Computed values

crystal	space group	method	phonon-limited resistivity at 300 K along the best direction [μΩ cm]	ratio of the highest to the lowest resistivity by direction	phonon-limited resistivity at 77 K by Ziman's formula [μΩ cm]	rise of the phonon-limited resistivity with temperature at 300 K [% per K]	Drude lifetime of the electrons at 300 K [fs]	plasma energy in PBEsol [eV]
tetragonal GeRh2SiSr	I4mm	PBEsol	10.40	1.83	2.23	0.37	19.4	4.12